Simulation summary

[r2SCAN+U shifted to the HSE06 gap] ZnCr₃O(PO₄)₃ (#11): refractive index at 589 nm nearly normal to the ab plane = 1.80, refractive index at 589 nm in a direction 5° from the a axis = 1.83, refractive index along the b axis at 589 nm = 1.85
[r2SCAN+rVV10] AuAlSe2 (P42/m): DOS effective mass md* of the conduction band = 1.6 mₑ, effective density of states in the conduction band at 300 K = 5.2e+19 cm^-3, energy separation between the two lowest conduction bands = 0.04 eV, valence-band hole effective mass = 0.71 mₑ, hole DOS mass mdh = 1.3 mₑ, effective DOS Nv (T = 300 K) = 3.5e+19 cm^-3
[DFT-r2SCAN] Cu₂ZrSe₂S (#12): computed minimum direct band gap = 0.46 eV
[r2SCAN+U] Ba₃Np₂PuO₉ (#164): magnetization M = 0.00 μB/atom
[r2SCAN+rVV10] RbAg2TaCl8 (P-1): electric field gradient (EFG) Vzz at rubidium nuclei = -5.39 ×10²¹ V/m², (Vxx − Vyy)/Vzz at the Rb site = 0.54, magnitude of the Rb quadrupole coupling constant = 17.4 MHz, maximum rubidium nuclear quadrupole resonance (NQR) frequency = 9.12 MHz, electric field gradient (EFG) Vzz at silver nuclei = 11.0 ×10²¹ V/m², (Vxx − Vyy)/Vzz at the Ag site = 0.28
[DFT-r2SCAN] Co₄Al₅Si (#12): unscreened plasma energy of the conduction electrons = 4.33 eV, minimum unscreened plasma energy over polarizations = 3.83 eV, energy of the lowest-lying plasmon = 18.93 eV, plasmonic FOM (−Re ε/Im ε) at 633 nm = 0.38, opaque-surface solar absorptance α_sol = 43 %, visible transmittance T_vis at a film thickness of 10 nm = 43 %
[DFT-r2SCAN] Ba₂Sr₂Pd₃ (#12): ρλ product along the least favorable axis = 54.3 ×10⁻¹⁶ Ω m², current spin polarisation P = 5 %
[DFT-r2SCAN] Pt₃In₂Ge (#63): ε″ (interband, 0.5 eV) = 66, ε″ (interband, 0.75 eV) = 38, ε″ (interband, 1 eV) = 25, ε″ (interband, 1.25 eV) = 24, ε″ (interband, 1.5 eV) = 20, ε″ (interband, 2 eV) = 12
[r2SCAN+rVV10] RbAg₂HfBr₈ (#2): rubidium 4p occupation number per atom = 6.0, occupied Rb 4p band centre relative to EF = -10.10 eV, silver 4d occupation number per atom = 9.8, occupied Ag 4d band centre relative to EF = -2.96 eV, hafnium 5d occupation number per atom = 2.5, bromine 4p occupation number per atom = 5.4
[r2SCAN+U] CuAsTeO6 (P-31c): shortest As–O distance = 1.85 Å, shortest Te–O distance = 1.94 Å, shortest Cu–O distance = 2.28 Å
[DFT-r2SCAN] Pd₃Au₂Ga (#65): 400–700 nm absorption cross section per volume of a sphere in water in the small-particle limit = 21 μm²/μm³, 700–1350 nm absorption cross section per volume of a sphere in water in the small-particle limit = 4.7 μm²/μm³
[DFT-r2SCAN] α-cristobalite BeF₂ (#92): bulk modulus = 9 GPa [measured: BeF2 (amorphous): bulk modulus 19 GPa (adiabatic)]
[DFT-r2SCAN] La₂Zn₅Si₃ (#99): CIELAB lightness L* = 79, a* = -1, yellowness (b*) = 0.00, colour coordinate C* (CIELAB) = 1
[DFT-r2SCAN] BiMgTi(PO₄)₃ (#161): bulk modulus = 108 GPa
[DFT-r2SCAN] RuRh₄Pt₅ (#123): volume = 14.5 Å3/atom
[DFT-r2SCAN] La₂AuC₂ (#15) (remark: elastically unstable): elastic stiffness constant C11 = 99.2 GPa, elastic stiffness constant C12 = 62.6 GPa, elastic stiffness constant C13 = 56.1 GPa, elastic stiffness constant C22 = 92.5 GPa, elastic stiffness constant C23 = 35.6 GPa, elastic stiffness constant C33 = 96.2 GPa